DFT results

crystal & case & theory & remark & result \\
\hline
H$_3$PO$_4$-induced Si–O scission of Si(OSiH$_3$)$_2$(NH$_2$)-OSiH$_3$ (SiON cluster model) in water & associative attack at 1 molar etchant, with 3 more water molecules included explicitly & LC-ωPBE-D3(BJ)/SMD//B3LYP-D4 & this method missed its lab check; the change with temperature is unreliable; probably overstates the barrier, as another protonated group would leave first; rough, as its top isn't a saddle & base-10 logarithm of the per-bond Eyring rate in s⁻¹ at 80 °C and an etchant concentration of 1 mol L⁻¹ 5.3 \\
Ge dangling bond (backed by three O) after F addition, near the GeO$_2$/Ge(001) interface & at a depth of 3.6 Å in amorphous GeO$_2$ from interface 2 & HISS & one site in one model; a nearby site is lower; a lower state of another sort isn't counted; the site was built around H, so may be tight; a lower structure may be missing; not checked against measurements & F binding energy at fixed charge state q = 0 (free-atom reference, positive = bound) 5.35 eV; F detachment energy to a free atom (electron chemical potential at Ge midgap, positive if bound) 5.35 eV \\